{"formula": "Y2Au", "sg": "Pnma", "case": "(210) surface", "xc": "r2SCAN", "r2SCAN energy change on adsorption of CH4 without dissociation [eV]": -0.28}
{"formula": "(001)-oriented monoclinic GaZn3Ca2 surface", "sg": "#8", "xc": "r2SCAN", "r2SCAN energy change on adsorption of CH4 without dissociation [eV]": -0.16}
{"formula": "(111)-oriented cubic Zn2Zr4O surface", "sg": "#227", "xc": "r2SCAN", "r2SCAN energy change on adsorption of CH4 without dissociation [eV]": -0.13}
{"formula": "(010)-oriented monoclinic InCd2AgS4 surface", "sg": "#8", "xc": "r2SCAN", "r2SCAN energy change on adsorption of CH4 without dissociation [eV]": -0.15}